Calculated properties

According to r²SCAN, IrYB4 [#139] has a mean interband ε2 from 800 to 2500 nm of 16.

According to r2SCAN shifted to the HSE06 gap + spin-orbit coupling, AlBiSr2Te5 [#36] has a refractive index at long wavelengths of 3.22, an electronic permittivity of 10.4, a refractive index at 589 nm of 3.54, a birefringence at long wavelengths of 0.150, a birefringence at 589 nm of 0.542 and an onset of direct absorption at 1 per μm of 1.44 eV.

At the r2SCAN+rVV10 level, Dy2Te5O13 [#2] shows a shear modulus of 33.5 GPa, a Young's modulus of 81.5 GPa, a Poisson ratio of 0.22, a density of 6.47 g/cm³, a hydrostatic bulk modulus of 46.3 GPa and a universal anisotropy index of 0.90.

At the r2SCAN+U level, VNaCs2F6 [#12] shows a field gradient Vzz (Na) of 0.058 ×10²¹ V/m², a field gradient's asymmetry (Na) of 0.57, a quadrupole coupling size (Na) of 0.146 MHz and a highest NQR line (Na) of 0.077 MHz.

At the r2SCAN+rVV10 level, PdCs2Br4Cl2 [#139] shows an electron mass (in the ab plane) of 0.49 m_e and an electron mass (along c) of 1.4 m_e.

At the r²SCAN level, La2Rh2AsPO2 [P4mm] shows a permittivity at 633 nm (ε1) of 12 and a permittivity at 633 nm (ε2) of 5.5.

At the r²SCAN level, SrCuIn [P21/m] shows a plasma frequency of 3.90 eV, a rms Fermi velocity of 5.41 ×10⁵ m/s, a resistivity times mean free path of 18.8 ×10⁻¹⁶ Ω m², a lowest plasma frequency of 2.67 eV, a highest plasma frequency of 4.61 eV and a resistivity times mean free path along best axis of 13.7 ×10⁻¹⁶ Ω m².

According to r2SCAN+U, BiFeAs2O8 [#119] has an electron density of states mass of 13 m_e, an effective density of conduction states at 300 K of 1.2e+21 per cm³, a distance to the next conduction band of its spin of 0.00 eV, a hole mass of 0.68 m_e, a hole density of states mass of 1.7 m_e and an effective density of valence states at 300 K of 5.4e+19 per cm³.